First-principles data

At the r2SCAN level, the (11-20) surface of Sc2GeN [P63/mmc] (8.0 Å film) shows a DOS within ~0.2 eV of E$_{F}$ of 0.612 states/eV per atom.